Calculated properties

Task: estimate the r2SCAN result for the (10-10) surface of Fe3GaGe2 (P6/mmm).
Answer: surface energy σ 1.6 J/m2

Q: What does r2SCAN+rVV10 give for the (102) surface of La3Sb2S (Fddd)?
A: The surface energy σ is 0.8 J/m2.

Task: estimate the r2SCAN+rVV10 result for the (110) surface of La2CuSb4 (P-4m2).
Answer: surface energy σ 1.0 J/m2

Q: What does r2SCAN give for TaZr5C6(10-1) surface (C2/m)?
A: The surface energy σ is 1.6 J/m2.

Q: What does r2SCAN+rVV10 give for the (111) surface of Ag2Se (P212121) (remark: perhaps lowered by a distortion)?
A: The surface energy σ is 0.6 J/m2.

Task: estimate the r2SCAN result for TaAgSr2O6(12-1) surface (P21/m).
Answer: surface energy σ 0.9 J/m2

Q: What does r2SCAN+rVV10 give for chalcopyrite cadmium tin arsenide(110) surface (I-42d)?
A: The surface energy σ is 0.7 J/m2.

Q: What does r2SCAN give for IrSr3NaO6(21-31) surface (R-3c)?
A: The surface energy σ is 1.2 J/m2.